Calculated properties

PBEsol+D3 predicts that Zn3Te2Cl2 in I213 has a Poisson's ratio (Voigt–Reuss–Hill average) of 0.339.
GGA-PBEsol gives RbK3Tl2I6 in C2 an average high-frequency dielectric constant of 3.812 and a polarization-averaged long-wavelength refractive index of 1.953.